DFT results

With r²SCAN, we obtain for Mn2CrTaO6 (R3) a formation energy per atom of -2.47 eV per atom.
Calculations on Cs₂PtHg (Fm-3m) with r²SCAN yield a magnetic moment per atom of 0.00 Bohr magnetons per atom.
Calculations on Cs2AgAuF8 (Fmmm) with HSE06 yield a calculated smallest direct gap of 3.50 eV.
With r²SCAN, we obtain for Sc2Ni2Pb (Cmmm) a formation energy per atom of -0.49 eV per atom.